YHSe [No. 194]
functional: DFT (PBE)
calculated band gap: 1.92 eV

Ga2(HPO3)3·H2O [No. 1]
functional: DFT (PBE)
E_form: -1.54 eV per atom

Ba2SrCl6 [No. 174]
functional: r2SCAN+rVV10
calculated band gap: 5.17 eV

Fe2Al2Mo2O13 [No. 149]
functional: DFT (r2SCAN)
E_form: -2.08 eV per atom